Calculated properties

| compound | symmetry | case | functional | remark | result |
|---|---|---|---|---|---|
| RuCu3Ni2 | P3m1, #156 | - | r²SCAN | - | DOS near EF (about ±0.2 eV) 0.808 states/eV per atom; spin polarization near EF -35.08 %; largest atomic spin magnetic moment 0.731 μ_B |
| Si2Ge3C | Imm2, #44 | [010]–[100] shear strain: +1.5% | HSEsol | - | total energy per atom referenced to zero strain 0.707 meV per atom; stress in shear 0.862 GPa |
| ScAgCd2 | Fm-3m, #225 | - | PBEsol | without LO-TO splitting | highest optical phonon frequency at Γ 213 cm-1 |
| AlInGaBAs4 | Pm, #6 | - | r2SCANh+SOC | - | mean atomic volume 21.4 Å³/atom |